| formula | space group | case | method | remark | lowest optical phonon at the zone centre (negative if imaginary) [cm⁻¹] |
|---|---|---|---|---|---|
| YGeNO₂ | No. 74 | - | SevenNet-l3i5+D3(BJ) (machine-learned potential) | - | -92.37 |
| Ni₅Cu₇ | No. 65 | - | EAM (force field) | - | 87.21 |
| MgMn₃SSe₃ | No. 156 | - | PBEsol | - | 29.12 |
| Pd₃Fe | No. 194 | - | PET-OMat-S (machine-learned potential) | - | 31.17 |
| ReCoGe | P-62m | - | PET-OMat-S (machine-learned potential) | - | 110.4 |
| β-Mn2V2O7 | C2/m | -2.4% biaxial strain in the (001) plane, other dimensions held | GAM | - | 46.58 |
| VNi₂Ga | No. 11 | - | SevenNet-l3i5 (machine-learned potential) | - | 104.5 |
| C₁₇H₁₃F₃O₅S | No. 2 | - | rVV10 | - | 30.29 |
| C₁₈H₁₀Cl₂ | No. 2 | external pressure of 2 GPa | HSE06+D3(BJ) | - | 30.19 |
| Rh₂Ni | No. 12 | - | SevenNet-0 (machine-learned potential) | - | 101.5 |
| K2BaCd2Te4 | C2/m | - | MACE-MPA-0+D3(BJ) (machine-learned potential) | - | 25.60 |
| CsRbRhCl4Br2 | I-4m2 | - | PET-OMat-S (machine-learned potential) | - | 32.68 |
| Rh3Co2 | Cmmm | - | PBEsol | - | 124.9 |
| Ta4Ag | I4/m | - | SevenNet-l3i5 (machine-learned potential) | doubtful: it relaxed to a cell whose proportions differ from the given one's by over 8% | 76.93 |
| ordered Ga₀.₈₇₅Al₀.₁₂₅Te | No. 156 | - | rVV10 | - | 11.75 |
| FeAg₈ | No. 139 | - | EAM (force field) | - | 88.52 |
| AgNi₃Al₄ | No. 123 | - | HSE06 | - | 102.7 |
| Au2AgSb | P4/mmm | - | PBEsol | - | 58.94 |
| VNi2Al | P4/mmm | +2% biaxial strain in the (001) plane | PBEsol | - | 169.6 |
| TiBiO₃ | No. 221 | - | r2SCAN | - | -93.28 |
| PtNi₂CuTi₄ | No. 99 | - | MACE-MPA-0 (machine-learned potential) | - | 57.02 |
| Pb7S2Se2Te3 | C2/m | - | PET-OMat-S (machine-learned potential) | - | -32.90 |
| strontium plumbate | No. 221 | - | HSE06 | - | -92.24 |
| La₃CoO | No. 221 | - | MACE-MPA-0 (machine-learned potential) | - | -86.60 |